Calculated properties

Task: estimate the r²SCAN+SOC result for electrons in the conduction band of Sn5Se7 in C2/m (remark: The undoped crystal's own electrons and holes change the coefficient by 10 μV/K or more up to 10²¹ per cm³ at 300 K, up to 10²¹ at 600 K and up to 10²¹ at 900 K, and the second set's often at heavier doping and lower temperature too. Those values, of which some even have their sign reversed, hang on the overlap, and on giving electrons and holes the same relaxation time. r2SCAN can close a real gap. HSE06 gives these bands no gap).
Answer: thermoelectric power at 300 K and a carrier density of 1e+19 cm⁻³ -6 uV/K